Calculated properties

We ran hybrid DFT (HSE06) on substitutional Ir on the Si site (Ir_Si) in alpha-quartz silicon(IV) oxide (charge +2, spin 1/2, about C2 symmetry, nucleus: O with 1 Si at 1.74 Å and 1 Ir at 1.80 Å, 1.8 Å from the atom with the most spin, mean of 2 alike) and found that its p-orbital spin population in the atom's PAW sphere is 0.101 electrons.
When substitutional Si on the Al site complexed with an O-site vacancy (Si_Al–V_O) in alpha-aluminum(III) oxide (charge 0, spin 1/2, about C1 symmetry, nucleus: O with 1 Si at 1.78 Å and 3 Al at 1.86 to 2.03 Å, 1.78 Å from the atom with the most spin) is calculated with hybrid DFT (HSE06) (remark: this charge is never the stable one), the p-orbital spin population in the atom's PAW sphere is 0.018 electrons.
When substitutional F on the O site complexed with a F interstitial (F_O–F_i) in m-hafnium(IV) oxide (charge +1, spin 1/2, on the O site with 3 Hf at a mean 2.08 Å, about C1 symmetry, nucleus: O with 3 Hf at 2.07 to 2.16 Å and 1 O at 2.22 Å, 2.22 Å from the atom with the most spin) is calculated with hybrid DFT (HSE06) (remark: a lower, rearranged state exists), the p-orbital spin population in the atom's PAW sphere is 0.188 electrons.